tetragonal CaRuSi3 (calcium ruthenium silicide) in I4mm; r²SCAN; elastic constant (C11) 117 GPa; elastic constant (C12) 105 GPa; elastic constant (C13) 94.5 GPa; elastic constant (C33) 193 GPa; elastic constant (C44) 46.2 GPa; elastic constant (C66) 57.0 GPa
monoclinic Nb2IrSe6 (niobium iridium selenide) in C2/m; r2SCAN+rVV10; interband ε2 (0.5 eV) 7.2; interband ε2 (0.75 eV) 2.6; interband ε2 (1 eV) 4.2; interband ε2 (1.25 eV) 5.6; interband ε2 (1.5 eV) 5.9; interband ε2 (2 eV) 6.4
orthorhombic Bi2Si2Zr5 in Cmce; r²SCAN; states at Fermi level with spin-orbit coupling 0.65 per eV per atom
Mo2Pd6Pt in C2/m; r²SCAN; absorption of a small sphere in water (400 to 700 nm) 7.9 μm²/μm³; absorption of a small sphere in water (700 to 1350 nm) 2.9 μm²/μm³
hexagonal YTa2B6 (yttrium tantalum boride) in P6/mmm; r²SCAN; volume 10 Å³ per atom
cubic Ca2FN in Fd-3m; r²SCAN; electrons per atom (filled shells, N 2p) 4.9; band centre from the valence band top (filled shells, N 2p) -0.51 eV; electrons per atom (filled shells, F 2p) 5.8; band centre from the valence band top (filled shells, F 2p) -6.32 eV
orthorhombic WNi2Rh intermetallic in Pmmn; r²SCAN; plasma frequency 3.43 eV; rms Fermi velocity 2.42 ×10⁵ m/s; resistivity times mean free path 12.0 ×10⁻¹⁶ Ω m²; lowest plasma frequency 2.77 eV; highest plasma frequency 4.11 eV; resistivity times mean free path along best axis 8.88 ×10⁻¹⁶ Ω m²
monoclinic BaPuBr4 (barium plutonium bromide) in C2/c; r2SCAN+rVV10; calculated band gap 0.6 eV